crystal & symmetry & theory & result \\
\hline
Al$_{2}$Pd$_{2}$Mg & P4/mbm, no. 127 & r²SCAN & avg. Bader vol. (Mg) 6.5 Å³; avg. Bader vol. (Pd) 27.2 Å³; avg. Bader vol. (Al) 8.8 Å³ \\
KFeGaF6 & C2/c & r²SCAN+U & avg. Bader vol. (K) 20.6 Å³; avg. Bader vol. (Fe) 10.1 Å³; avg. Bader vol. (Ga) 6.5 Å³; avg. Bader vol. (F) 15.9 Å³ \\
BiSnAu$_{3}$ & P2$_{1}$/c, no. 14 & r²SCAN & avg. Bader vol. (Au) 22.8 Å³; avg. Bader vol. (Sn) 22.3 Å³; avg. Bader vol. (Bi) 24.1 Å³ \\
BiGa$_{4}$In & F$\bar{4}$3m, no. 216 & r²SCAN & avg. Bader vol. (In) 24.5 Å³; avg. Bader vol. (Ga) 19.5 Å³; avg. Bader vol. (Bi) 29.0 Å³ \\
ZnAu$_{12}$Ag$_{3}$ & P4/mmm, no. 123 & r²SCAN & avg. Bader vol. (Ag) 15.2 Å³; avg. Bader vol. (Au) 18.2 Å³; avg. Bader vol. (Zn) 11.5 Å³ \\
Cr$_{3}$PbS$_{5}$ & C2/m, no. 12 & r²SCAN & avg. Bader vol. (Pb) 31.2 Å³; avg. Bader vol. (Cr) 9.6 Å³; avg. Bader vol. (S) 23.0 Å³ \\
CaIrF6 & R-3 & r²SCAN & avg. Bader vol. (Ca) 12.1 Å³; avg. Bader vol. (Ir) 12.1 Å³; avg. Bader vol. (F) 15.8 Å³ \\
GaCu$_{3}$Sr & Imma, no. 74 & r²SCAN & avg. Bader vol. (Sr) 20.0 Å³; avg. Bader vol. (Cu) 17.8 Å³; avg. Bader vol. (Ga) 21.3 Å³ \\
AgCuBa$_{3}$ & C2/m, no. 12 & r²SCAN+rVV10 & avg. Bader vol. (Ba) 43.1 Å³; avg. Bader vol. (Cu) 30.4 Å³; avg. Bader vol. (Ag) 43.9 Å³ \\
Cs2CeCl6 (cesium hexachlorocerate(IV)) & P-3m1 & r²SCAN+rVV10 & avg. Bader vol. (Cs) 37.0 Å³; avg. Bader vol. (Ce) 17.4 Å³; avg. Bader vol. (Cl) 32.3 Å³ \\
C$_{16}$H$_{22}$N$_{10}$O$_{10}$ & P$\bar{1}$, no. 2 & r²SCAN+rVV10 & avg. Bader vol. (C) 9.3 Å³; avg. Bader vol. (H) 5.8 Å³; avg. Bader vol. (O) 15.4 Å³; avg. Bader vol. (N) 7.7 Å³ \\
AlPdMg & Pbcm, no. 57 & r²SCAN & avg. Bader vol. (Mg) 6.6 Å³; avg. Bader vol. (Pd) 33.3 Å³; avg. Bader vol. (Al) 11.4 Å³ \\
FrK(ClO4)2 & R-3m & r²SCAN & avg. Bader vol. (Fr) 40.3 Å³; avg. Bader vol. (K) 19.6 Å³; avg. Bader vol. (Cl) 5.4 Å³; avg. Bader vol. (O) 17.2 Å³ \\
WTlSbO$_{6}$ & Ima2, no. 46 & r²SCAN & avg. Bader vol. (Tl) 33.0 Å³; avg. Bader vol. (W) 8.8 Å³; avg. Bader vol. (Sb) 8.7 Å³; avg. Bader vol. (O) 14.4 Å³ \\
NaCd4As3 & R-3m & r²SCAN & avg. Bader vol. (Na) 10.0 Å³; avg. Bader vol. (Cd) 22.7 Å³; avg. Bader vol. (As) 31.9 Å³ \\
SrIr2Al2 & P4/nmm & r²SCAN & avg. Bader vol. (Sr) 17.1 Å³; avg. Bader vol. (Ir) 31.9 Å³; avg. Bader vol. (Al) 6.9 Å³ \\